First-principles data

Au$_2$ZrSr (No. 123) was studied in PET-OMat-S (machine-learned potential), where its c$_{44}$ equals 21.90 GPa, its Poisson's ratio (Voigt–Reuss–Hill average) equals 0.334, its longitudinal wave speed c$_L$ in a polycrystal equals 3.111 km s⁻¹, its transverse wave speed c$_T$ in a polycrystalline solid equals 1.554 km s⁻¹ and its Debye temperature derived from elastic moduli equals 180.1 K.
Sn$_2$Cd$_3$BaO$_8$ (No. 6) was studied in r2SCAN, where its average high-frequency dielectric constant equals 4.546 and its long-wavelength index of refraction (isotropic average) equals 2.132.
TaRhAl (Imma) was studied in PBEsol (remark: without LO-TO splitting), where its highest Γ-point phonon frequency equals 524 1/cm.
K2AuH5 (I4mm) was studied in PBEsol+SOC, where its theoretical E$_{gap}$ equals 1.6 eV.
AuIrTi$_4$ (No. 123) was studied in HSE06, where its ΔH$_f$ equals -0.6 eV per atom.
Zn$_4$CsP$_2$As (No. 123) was studied in PBEsol (remark: doubtful: the gap is so narrow that the bands may be crossed or inverted), where its theoretical minimum direct band gap equals 0.098 eV.
Within PBEsol, FeAl (Cmcm) is found to have a lowest zone-centre optic mode frequency (negative when imaginary) of 138.2 1/cm.
AlB$_2$N$_3$ (No. 119) (at 6 GPa) was studied in G0W0+BSE, where its binding energy E$_{bind}$ of the lowest momentum-direct exciton equals 0.304 eV and its n at 589 nm including e–h interaction equals 2.124.
ordered Si$_{0.5}$Sn$_{0.5}$ (No. 25) was studied in GFN1-xTB (tight binding), where its V/N equals 27 Å3/atom.
ZnZrSc$_2$ (No. 123) was studied in rev-vdW-DF2, where its lowest zone-centre optic mode frequency (negative when imaginary) equals 103.6 1/cm.
Pb$_2$BaO$_3$ (No. 74) was studied in DSH, where its theoretical E$_{gap}$ equals 2.7 eV.
Mo$_2$Si (No. 140) (+1.8% shear, axes [100] and [001]) was studied in PBEsol, where its lowest zone-centre optic mode frequency (negative when imaginary) equals 141.4 1/cm.
Within PBEsol+DMFT, Al$_4$FeMn$_3$ (No. 123) ((110) plane strained biaxially by +3%) is found to have a maximum long-time d-shell magnetic moment in the paramagnetic phase of 2.287 Bohr magnetons and a maximum instantaneous local moment of a d shell of 2.777 Bohr magnetons.
Within AM05, CuV$_2$Si (No. 123) is found to have a ΔH$_f$ of -0.3 eV per atom.
ordered Ge$_{0.125}$Si$_{0.875}$ (No. 115) ((001) plane strained biaxially by +3%) was studied in GFN1-xTB (tight binding), where its strain energy equals 14.86 meV/atom and its mean in-plane normal stress in the tension-positive convention equals 3.418 GPa.
Within r2SCAN, CuSrSbF (No. 129) is found to have a V/N of 21 Å3/atom.